Relaxed structures from a DFT study of Ga on Mg's site next to a vacancy of O in MgO (Fm-3m)

They can include metastable forms and reference structures, such as a clean host or a free molecule. Learned potentials proposed many of the starting structures, and made any amorphous part.

A periodic cell (GaMg79O79, charge -1), relaxed in DD-r2SCAN (33.3% exact exchange):
159
Lattice="4.1658 8.3316 -8.3316 8.3316 8.3316 4.1658 8.3316 -8.3316 4.1658" pbc="T T T"
O 6.248 6.244 -6.252
Mg 4.162 6.256 -6.255
Mg 6.245 8.322 -6.252
Mg 8.329 6.24 -6.239
O 8.33 8.298 -6.228
O 8.329 2.086 -4.159
Mg 10.406 2.075 -4.165
O 12.47 2.064 -4.166
Mg 4.167 4.166 -4.225
O 6.271 4.166 -4.189
Mg 8.327 4.166 -4.158
O 10.401 4.166 -4.169
Mg 12.435 4.166 -4.172
Mg 6.24 6.241 -4.162
O 8.329 6.245 -4.159
O 4.166 6.268 -4.192
Mg 10.406 6.256 -4.165
O 12.47 6.268 -4.166
O 6.247 8.328 -4.166
Mg 8.326 8.32 -4.157
O 10.41 8.333 -4.166
Mg 10.406 10.417 -4.169
Mg 12.502 12.497 -4.161
O 8.328 10.383 -4.145
O 10.44 12.497 -4.146
O 4.166 4.166 -2.294
Mg 6.242 0.001 -2.078
O 8.33 0.005 -2.079
Mg 10.411 -0.003 -2.082
O 12.493 0.001 -2.086
O 2.083 2.083 -2.079
Mg 4.166 2.111 -2.062
O 6.248 2.082 -2.077
Mg 8.328 2.089 -2.073
O 10.411 2.079 -2.082
Mg 12.488 2.08 -2.089
O 14.571 2.074 -2.085
Mg 6.219 4.166 -2.06
O 8.351 4.166 -2.093
Mg 10.41 4.166 -2.082
O 12.464 4.166 -2.065
Mg 14.537 4.166 -2.086
O 6.248 6.25 -2.077
Mg 8.328 6.243 -2.073
O 10.411 6.252 -2.082
Mg 12.489 6.252 -2.089
O 14.571 6.258 -2.085
O 8.33 8.327 -2.079
Mg 10.411 8.334 -2.082
O 12.493 8.331 -2.086
Mg 14.577 8.341 -2.086
O 16.661 8.366 -2.062
Mg 8.331 10.41 -2.082
O 10.412 10.412 -2.086
Mg 12.494 10.407 -2.089
O 14.579 10.42 -2.087
Mg 16.661 10.423 -2.074
Mg 10.408 12.497 -2.088
O 12.502 12.497 -2.095
Mg 14.587 12.497 -2.084
Mg 6.258 -2.09 -0.001
O 8.336 -2.086 -0.002
Mg 10.423 -2.091 0.002
Mg 4.165 -0.063 -0.003
O 2.063 -0.026 0.001
O 6.268 -0.028 0.002
Mg 8.336 -0.005 0.002
O 10.416 -0.006 0
Mg 12.498 -0.004 0
O 4.166 1.876 0.01
Mg 2.085 2.086 0.001
Mg 6.245 2.084 0.003
O 8.356 2.063 0.005
Mg 10.419 2.071 0.001
O 12.494 2.082 -0.005
Mg 14.582 2.084 -0.003
O 6.451 4.166 0.011
Mg 8.39 4.166 0.002
O 10.423 4.166 0.006
Mg 12.488 4.166 0.001
O 14.546 4.166 0.019
Mg 16.658 4.166 -0.005
Mg 6.245 6.248 0.003
O 12.494 6.25 -0.005
Mg 14.582 6.248 -0.003
Mg 18.738 6.246 -0.003
O 8.356 6.269 0.005
Mg 10.419 6.261 0.001
O 16.659 6.28 0.021
Mg 8.336 8.337 0.002
O 10.416 8.338 0
Mg 12.498 8.336 0
O 14.578 8.335 0
Mg 16.658 8.343 0.009
O 18.742 8.331 0
Mg 10.423 10.422 0.002
O 12.498 10.395 -0.026
Mg 14.571 10.422 0.004
Ga 4.165 4.166 0.192
Mg 6.245 -4.166 2.075
O 8.309 -4.166 2.063
Mg 10.443 -4.166 2.103
O 6.245 -2.089 2.082
Mg 8.334 -2.091 2.087
O 10.414 -2.083 2.087
Mg 12.497 -2.111 2.104
Mg 6.25 -0.01 2.079
O 8.334 -0.005 2.083
Mg 10.422 -0.004 2.087
O 12.497 0.023 2.066
Mg 14.574 -0.001 2.088
Mg 4.164 2.039 2.082
O 6.256 2.073 2.082
Mg 8.338 2.078 2.079
O 10.419 2.085 2.084
Mg 12.499 2.087 2.073
O 14.578 2.086 2.084
Mg 6.287 4.166 2.083
O 8.361 4.166 2.106
Mg 10.419 4.166 2.091
O 12.491 4.166 2.086
Mg 14.577 4.166 2.081
O 16.656 4.166 2.074
O 10.419 6.247 2.084
Mg 12.499 6.245 2.073
O 14.578 6.246 2.084
O 6.255 6.259 2.082
Mg 8.338 6.253 2.079
Mg 16.662 6.253 2.084
O 18.744 6.251 2.08
O 8.334 8.336 2.083
Mg 10.421 8.336 2.087
O 12.497 8.309 2.066
O 18.727 4.166 4.138
O 10.206 -4.166 4.174
Mg 10.417 -2.086 4.167
O 12.497 -1.875 4.175
Mg 8.327 0.001 4.163
O 10.394 0.026 4.167
O 14.6 0.028 4.168
Mg 12.497 0.064 4.162
O 8.328 2.083 4.164
Mg 10.406 2.088 4.165
O 12.497 2.1 4.165
Mg 14.59 2.09 4.165
O 16.668 2.086 4.164
O 10.418 4.166 4.17
Mg 12.498 4.166 4.164
O 14.579 4.166 4.159
Mg 16.669 4.166 4.164
O 8.328 6.249 4.164
Mg 10.406 6.244 4.165
O 12.497 6.232 4.165
Mg 12.496 -2.039 6.247
Mg 14.581 0.01 6.245
O 14.577 2.089 6.248
O 12.502 4.166 6.245
Mg 16.666 2.091 6.253
Mg 16.658 -0.001 8.329

A periodic cell (GaMg79O79, charge +1), relaxed in r2SCAN:
159
Lattice="4.2038 8.4076 -8.4076 8.4076 8.4076 4.2038 8.4076 -8.4076 4.2038" pbc="T T T"
Mg 4.202 6.309 -6.316
O 6.303 6.305 -6.313
Mg 6.299 8.408 -6.318
O 8.406 2.102 -4.204
Mg 10.495 2.117 -4.195
O 12.61 2.108 -4.2
Mg 4.202 4.207 -4.206
O 6.303 4.206 -4.203
Mg 8.403 4.207 -4.204
O 10.51 4.207 -4.204
Mg 12.61 4.236 -4.194
O 4.203 6.316 -4.215
Mg 6.303 6.306 -4.211
O 8.404 6.307 -4.208
Mg 10.506 6.311 -4.206
O 12.609 6.313 -4.201
O 6.292 8.408 -4.219
Mg 8.404 8.408 -4.218
O 10.508 8.408 -4.206
O 8.404 10.509 -4.208
Mg 10.506 10.504 -4.206
O 12.609 10.503 -4.201
O 10.51 12.608 -4.204
Mg 12.61 12.579 -4.194
O 12.61 14.707 -4.2
O 12.61 0 -2.218
Mg 6.31 0 -2.099
O 8.409 0 -2.106
Mg 10.513 0 -2.112
O 2.087 2.089 -2.092
Mg 4.215 2.112 -2.099
O 6.307 2.105 -2.1
Mg 8.406 2.103 -2.1
O 10.51 2.103 -2.107
Mg 12.61 2.098 -2.112
O 14.711 2.102 -2.11
O 4.203 4.208 -2.101
Mg 6.306 4.208 -2.101
O 8.407 4.21 -2.097
Mg 10.509 4.207 -2.099
O 12.608 4.206 -2.103
Mg 14.71 4.205 -2.1
O 6.308 6.313 -2.098
Mg 8.406 6.299 -2.116
O 10.502 6.312 -2.095
Mg 12.608 6.309 -2.097
O 14.709 6.306 -2.099
Mg 16.802 6.299 -2.099
O 8.403 8.408 -2.122
Mg 10.515 8.408 -2.115
O 12.603 8.408 -2.093
Mg 14.705 8.408 -2.1
O 16.803 8.408 -2.096
Mg 8.406 10.516 -2.116
O 10.502 10.504 -2.095
Mg 12.608 10.507 -2.097
O 14.709 10.509 -2.099
Mg 16.802 10.517 -2.099
Mg 10.509 12.608 -2.099
O 12.608 12.609 -2.103
Mg 14.71 12.61 -2.1
Mg 8.406 8.408 -0.103
O 10.506 -4.207 0.005
Mg 6.31 -2.103 0.001
O 8.411 -2.101 -0.002
Mg 10.51 -2.1 -0.004
O 2.105 0 0.003
Mg 4.233 0 0.009
O 6.311 0 -0.001
Mg 8.412 0 -0.004
O 10.522 0 -0.013
Mg 12.609 0 0.002
Mg 2.115 2.118 0.008
O 4.204 2.102 -0.002
Mg 6.31 2.103 0.001
O 8.411 2.101 -0.002
Mg 10.51 2.1 -0.004
O 12.611 2.091 -0.011
Mg 14.711 2.102 -0.007
Mg 4.206 4.209 0.002
O 6.31 4.21 0.005
Mg 8.408 4.193 -0.003
O 10.506 4.207 0.005
Mg 12.61 4.201 -0.002
O 14.71 4.201 0.001
Mg 16.811 4.201 0
Mg 6.305 6.306 0.005
O 8.407 6.333 0.029
Mg 10.509 6.304 0.006
O 12.604 6.309 0.007
Mg 14.709 6.302 0.003
O 16.814 6.306 0
Mg 18.903 6.29 0.009
O 10.48 8.408 0.03
Mg 12.619 8.408 0
O 14.708 8.408 0.003
Mg 16.785 8.408 0.01
O 18.912 8.408 0.004
Mg 10.509 10.511 0.006
O 12.604 10.507 0.007
Mg 14.709 10.513 0.003
Mg 6.298 -4.19 2.104
O 8.408 -4.19 2.106
Mg 10.517 -4.188 2.103
Mg 4.203 -2.101 2.101
O 6.305 -2.1 2.101
Mg 8.409 -2.092 2.1
O 10.513 -2.097 2.101
Mg 12.613 -2.099 2.102
O 4.201 0 2.095
Mg 6.31 0 2.102
O 8.412 0 2.099
Mg 10.51 0 2.1
O 12.617 0 2.106
Mg 14.704 0 2.087
Mg 4.203 2.101 2.101
O 6.305 2.1 2.101
Mg 8.409 2.092 2.1
O 10.513 2.097 2.101
Mg 12.613 2.099 2.102
O 14.716 2.095 2.105
Mg 6.298 4.19 2.104
O 8.408 4.19 2.106
Mg 10.517 4.188 2.103
O 12.61 4.2 2.102
Mg 14.713 4.2 2.102
O 16.815 4.197 2.106
Mg 8.407 6.224 2.111
O 6.32 6.32 2.113
O 10.495 6.318 2.112
Mg 12.623 6.296 2.104
O 14.715 6.302 2.103
Mg 16.814 6.305 2.103
O 18.917 6.305 2.096
Mg 10.588 8.408 2.112
O 12.622 8.408 2.107
Ga 8.406 8.408 3.963
O 10.507 -4.2 4.203
Mg 10.509 -2.096 4.206
O 12.616 -2.096 4.21
Mg 8.408 0 4.203
O 10.508 0 4.206
Mg 12.601 0 4.202
O 14.74 0 4.233
Mg 10.509 2.096 4.206
O 12.616 2.096 4.21
Mg 14.712 2.102 4.209
O 16.814 2.075 4.233
O 10.507 4.2 4.203
Mg 12.614 4.199 4.206
O 14.718 4.198 4.209
Mg 16.816 4.215 4.201
Mg 10.523 6.29 4.212
O 12.612 6.305 4.201
O 12.612 -4.201 6.306
Mg 14.633 0 6.315
O 14.727 2.088 6.317
Mg 16.815 2.184 6.315
O 12.612 4.201 6.306

A periodic cell (GaMg79O79, net moment 1 μB), relaxed in r2SCAN:
159
Lattice="4.2038 8.4076 -8.4076 8.4076 8.4076 4.2038 8.4076 -8.4076 4.2038" pbc="T T T"
O 8.406 4.204 -6.304
Mg 4.202 6.305 -6.304
O 6.303 6.302 -6.305
Mg 8.405 6.299 -6.301
Mg 6.301 8.396 -6.308
O 8.406 8.389 -6.3
O 8.406 2.103 -4.201
Mg 10.504 2.097 -4.205
O 12.598 2.091 -4.204
O 2.102 4.204 -4.201
Mg 4.205 4.204 -4.204
O 6.307 4.204 -4.201
Mg 8.405 4.204 -4.199
O 10.502 4.204 -4.207
Mg 12.572 4.204 -4.215
O 4.204 6.307 -4.203
Mg 6.303 6.303 -4.199
O 8.406 6.305 -4.201
Mg 10.504 6.31 -4.205
O 12.598 6.317 -4.204
O 6.306 8.409 -4.207
Mg 8.405 8.399 -4.198
O 10.506 8.412 -4.207
O 8.406 10.5 -4.199
Mg 10.505 10.513 -4.204
O 10.518 12.611 -4.198
Mg 12.617 12.611 -4.197
O 8.407 0 -2.101
Mg 10.508 -0.003 -2.102
O 12.611 -0.001 -2.102
O 2.1 2.099 -2.1
Mg 4.204 2.106 -2.09
O 6.307 2.099 -2.1
Mg 8.408 2.103 -2.1
O 10.508 2.099 -2.103
Mg 12.602 2.097 -2.107
O 14.721 2.11 -2.111
O 4.204 4.204 -2.113
Mg 6.3 4.204 -2.089
O 8.421 4.204 -2.11
Mg 10.506 4.204 -2.105
O 12.594 4.204 -2.099
Mg 14.657 4.204 -2.109
O 6.307 6.309 -2.1
Mg 8.408 6.304 -2.1
O 10.508 6.309 -2.103
Mg 12.602 6.311 -2.107
O 14.721 6.298 -2.111
O 8.407 8.407 -2.101
Mg 10.508 8.411 -2.102
O 12.611 8.409 -2.102
Mg 14.708 8.419 -2.104
O 16.814 8.426 -2.096
Mg 8.408 10.503 -2.093
O 10.509 10.511 -2.1
Mg 12.609 10.51 -2.1
O 14.711 10.514 -2.101
Mg 16.813 10.517 -2.097
Mg 10.515 12.611 -2.092
O 12.612 12.611 -2.099
Mg 14.713 12.611 -2.097
Mg 6.31 -2.107 0
O 8.41 -2.103 0.001
Mg 10.513 -2.103 0.005
O 2.091 -0.014 0.001
Mg 4.203 -0.041 -0.009
O 6.314 -0.014 0.001
Mg 8.411 -0.003 0.001
O 10.511 -0.002 0
Mg 12.612 -0.001 0.001
O 4.203 1.986 -0.017
Mg 2.095 2.094 -0.009
Mg 6.311 2.094 -0.009
O 8.419 2.093 0.002
Mg 10.513 2.096 -0.002
O 12.613 2.104 -0.007
Mg 14.715 2.104 -0.002
O 6.418 4.204 -0.016
Mg 8.445 4.204 -0.007
O 10.514 4.204 0
Mg 12.603 4.204 0.001
O 14.703 4.204 0.003
Mg 6.311 6.314 -0.009
O 8.419 6.315 0.002
Mg 10.513 6.312 -0.002
O 12.613 6.304 -0.007
Mg 14.715 6.304 -0.002
O 16.814 6.315 0.005
Mg 18.913 6.303 0
Mg 8.411 8.41 0.001
O 10.511 8.41 0
Mg 12.612 8.408 0.001
O 14.713 8.406 -0.004
Mg 16.813 8.417 0.006
O 18.913 8.403 -0.003
Mg 10.513 10.511 0.005
O 12.612 10.508 0.001
Mg 14.71 10.512 0.005
Mg 16.814 4.204 0.055
Ga 4.204 4.204 0.236
Mg 6.301 -4.204 2.098
O 8.393 -4.204 2.092
Mg 10.515 -4.204 2.115
O 6.303 -2.104 2.102
Mg 8.406 -2.104 2.103
O 10.507 -2.099 2.104
Mg 12.611 -2.106 2.114
Mg 6.308 -0.01 2.099
O 8.405 0.002 2.102
Mg 10.512 0.002 2.102
O 12.612 0.017 2.091
Mg 14.711 0.003 2.102
Mg 4.203 2.045 2.097
O 6.296 2.11 2.094
Mg 8.416 2.098 2.099
O 10.512 2.104 2.101
Mg 12.612 2.106 2.095
O 14.715 2.106 2.101
Mg 6.36 4.204 2.098
O 8.423 4.204 2.109
Mg 10.513 4.204 2.105
O 12.609 4.204 2.101
Mg 14.707 4.204 2.108
O 16.815 4.204 2.11
O 6.296 6.297 2.094
Mg 8.416 6.309 2.099
O 10.512 6.303 2.101
Mg 12.612 6.302 2.095
O 14.715 6.302 2.101
Mg 16.816 6.312 2.11
O 18.916 6.304 2.103
O 8.405 8.405 2.102
Mg 10.512 8.406 2.102
O 12.612 8.391 2.091
Mg 14.711 8.404 2.102
O 10.393 -4.204 4.186
Mg 10.502 -2.094 4.195
O 12.611 -1.985 4.187
Mg 8.403 0.005 4.202
O 10.499 0.015 4.205
Mg 12.611 0.041 4.195
O 14.722 0.014 4.205
O 8.403 2.105 4.202
Mg 10.505 2.107 4.204
O 12.61 2.112 4.203
Mg 14.717 2.107 4.204
O 16.818 2.103 4.205
O 10.509 4.204 4.207
Mg 12.609 4.204 4.205
O 14.71 4.204 4.202
Mg 16.817 4.204 4.209
O 8.403 6.303 4.202
Mg 10.505 6.301 4.204
O 12.61 6.296 4.203
Mg 8.403 8.403 4.202
Mg 12.61 -2.045 6.3
Mg 14.716 0.01 6.302
O 14.71 2.104 6.306
Mg 16.814 2.104 6.306

A periodic cell (GaMg79O79, charge -1), relaxed in r2SCAN:
159
Lattice="4.2038 8.4076 -8.4076 8.4076 8.4076 4.2038 8.4076 -8.4076 4.2038" pbc="T T T"
Mg 4.2 6.312 -6.311
O 6.305 6.301 -6.309
Mg 8.405 6.298 -6.297
Mg 6.303 8.399 -6.309
O 8.406 8.376 -6.286
Mg 4.205 4.204 -4.257
O 8.406 2.105 -4.197
Mg 10.502 2.094 -4.203
O 12.585 2.084 -4.205
O 6.327 4.204 -4.225
Mg 8.403 4.204 -4.196
O 10.497 4.204 -4.207
Mg 12.55 4.204 -4.21
O 4.204 6.324 -4.227
Mg 6.297 6.299 -4.199
O 8.406 6.303 -4.198
Mg 10.502 6.314 -4.203
O 12.585 6.324 -4.205
O 6.303 8.404 -4.204
Mg 8.402 8.397 -4.196
O 10.506 8.409 -4.205
O 8.404 10.477 -4.182
Mg 10.501 10.513 -4.207
O 10.536 12.611 -4.183
Mg 12.615 12.611 -4.2
O 4.204 4.204 -2.301
Mg 6.299 0.001 -2.097
O 8.406 0.006 -2.097
Mg 10.506 -0.003 -2.102
O 12.607 0.001 -2.105
O 2.102 2.102 -2.098
Mg 4.204 2.13 -2.08
O 6.305 2.101 -2.096
Mg 8.404 2.108 -2.092
O 10.507 2.099 -2.101
Mg 12.603 2.099 -2.108
O 14.705 2.094 -2.105
Mg 6.276 4.204 -2.078
O 8.428 4.204 -2.113
Mg 10.505 4.204 -2.101
O 12.58 4.204 -2.086
Mg 14.677 4.204 -2.107
O 6.305 6.307 -2.096
Mg 8.404 6.3 -2.092
O 10.507 6.309 -2.101
Mg 12.603 6.308 -2.108
O 14.705 6.314 -2.105
O 8.406 8.402 -2.097
Mg 10.506 8.41 -2.102
O 12.607 8.406 -2.105
Mg 14.71 8.417 -2.105
O 16.813 8.44 -2.082
Mg 8.407 10.505 -2.1
O 10.508 10.507 -2.104
Mg 12.608 10.503 -2.107
O 14.713 10.514 -2.105
Mg 16.813 10.518 -2.093
Mg 10.503 12.611 -2.105
O 12.616 12.611 -2.111
Mg 14.719 12.611 -2.103
Mg 6.315 -2.108 -0.001
O 8.412 -2.105 -0.001
Mg 10.517 -2.109 0.002
Mg 4.203 -0.062 -0.003
O 2.082 -0.025 0.001
O 6.324 -0.027 0.002
Mg 8.411 -0.004 0.002
O 10.511 -0.006 0
Mg 12.613 -0.004 0
O 4.204 1.898 0.005
Mg 2.106 2.106 0
Mg 6.3 2.105 0.002
O 8.431 2.083 0.004
Mg 10.514 2.09 0
O 12.608 2.101 -0.006
Mg 14.716 2.104 -0.003
O 6.506 4.204 0.006
Mg 8.465 4.204 0.001
O 10.518 4.204 0.006
Mg 12.602 4.204 0
O 14.678 4.204 0.02
Mg 16.811 4.204 -0.005
Mg 6.3 6.303 0.002
O 8.431 6.325 0.004
Mg 10.514 6.318 0
O 12.608 6.307 -0.006
Mg 14.716 6.304 -0.003
O 16.811 6.338 0.022
Mg 18.908 6.302 -0.003
Mg 8.411 8.412 0.002
O 10.511 8.413 0
Mg 12.613 8.412 0
O 14.711 8.411 0
Mg 16.81 8.419 0.008
O 18.913 8.406 -0.001
Mg 10.517 10.517 0.002
O 12.612 10.491 -0.024
Mg 14.704 10.517 0.004
Ga 4.202 4.204 0.196
Mg 6.302 -4.204 2.094
O 8.385 -4.204 2.082
Mg 10.538 -4.204 2.123
O 6.302 -2.107 2.101
Mg 8.41 -2.109 2.106
O 10.509 -2.102 2.106
Mg 12.611 -2.129 2.124
Mg 6.306 -0.009 2.098
O 8.409 -0.004 2.102
Mg 10.516 -0.003 2.106
O 12.611 0.023 2.086
Mg 14.707 -0.001 2.106
Mg 4.202 2.065 2.099
O 6.312 2.093 2.099
Mg 8.414 2.098 2.098
O 10.513 2.104 2.103
Mg 12.613 2.106 2.092
O 14.711 2.105 2.103
Mg 6.337 4.204 2.1
O 8.435 4.204 2.124
Mg 10.514 4.204 2.11
O 12.605 4.204 2.105
Mg 14.711 4.204 2.1
O 16.809 4.204 2.095
O 6.311 6.315 2.099
Mg 8.414 6.309 2.098
O 10.513 6.304 2.103
Mg 12.613 6.302 2.092
O 14.711 6.303 2.103
Mg 16.814 6.31 2.104
O 18.915 6.309 2.1
O 8.409 8.412 2.102
Mg 10.516 8.411 2.106
O 12.611 8.385 2.086
O 10.304 -4.204 4.207
Mg 10.514 -2.106 4.204
O 12.611 -1.897 4.209
Mg 8.403 0.001 4.201
O 10.49 0.025 4.204
O 14.732 0.027 4.206
Mg 12.611 0.063 4.2
O 8.404 2.102 4.202
Mg 10.501 2.106 4.203
O 12.611 2.118 4.204
Mg 14.723 2.108 4.203
O 16.819 2.105 4.203
O 10.513 4.204 4.209
Mg 12.612 4.204 4.202
O 14.711 4.204 4.197
Mg 16.821 4.204 4.203
O 18.899 4.204 4.179
O 8.404 6.306 4.202
Mg 10.501 6.301 4.203
O 12.611 6.289 4.204
Mg 12.61 -2.065 6.303
Mg 14.714 0.01 6.302
O 14.709 2.108 6.305
Mg 16.818 2.109 6.309
O 12.615 4.204 6.303
Mg 16.81 -0.001 8.405
